DFT results

We ran r2SCAN on a (110)-oriented intermetallic Cu7Ag surface in #65 (outermost layer Cu, subsurface Cu, Cu and Cu) and found that its WF is 4.3 eV.
We ran r2SCAN on a (0001)-oriented WC-type ZrSe surface in #187 (outermost layer half a layer of Se, subsurface Zr) and found that its WF is 4.8 eV.
When a (001)-oriented intermetallic SrRhPt surface in #74 (outermost layer 2 Pt, subsurface Sr) is calculated with r2SCAN, the WF is 4.1 eV.
We ran r2SCAN on a (10-11)-oriented ordered Hf0.5Ti0.5As surface in #186 (outermost layer Hf, subsurface As) and found that its WF is 3.5 eV.